Computed values

Within r²SCAN, a (010)-oriented surface of NiCo8Fe2Mn [Cmm2, orthorhombic] (10.5 Å thick layer) is found to have a computed bandgap energy of 0.00 eV.
The (100) surface of ScHfAg [Pnma] (9.5 Å film) was studied in r2SCAN+D3(BJ)-ATM, where its computed bandgap energy equals 0.00 eV.
The (100) surface of RbIn4I5 [I4/m] (10.9 Å film) was studied in HISS, where its computed bandgap energy equals 2.92 eV.
Hf2TiTe6 [R-3] was studied in HSE06+D3(BJ), where its computed bandgap energy equals 0.00 eV.
Within HSE, the (010) surface of LiMgCl2Br [P21/m] (7.5 Å film) is found to have a computed bandgap energy of 6.25 eV.
Within PBEsol+DMFT, a (010)-oriented surface of NiTaP [Pnma, orthorhombic] (5.3 Å thick layer) is found to have a computed bandgap energy of 0.00 eV.
Within HSE, the (010) surface of Ge2Si5C [Cm] (9.2 Å film) is found to have a computed bandgap energy of 0.55 eV.
Li3SmBi2 [P-3m1] was studied in HISS, where its computed bandgap energy equals 0.00 eV.